Calculated properties

[r2SCAN molecular dynamics] pristine tungsten (100) surface, one impact of a neutral 25 eV He atom, incident along the normal, on a line that passes 1.41 Å from W at the top and 1.74 Å from W at the top, slab at 0 K, at the moment of the greatest force on the projectile (remark: one trajectory, not a mean): force on the projectile = 68.8 eV/Å, distance from the projectile to the nearest W atom = 1.07 Å, depth of the projectile (below the host's highest atom, negative above it) = 0.82 Å, kinetic energy of the projectile = 4.62 eV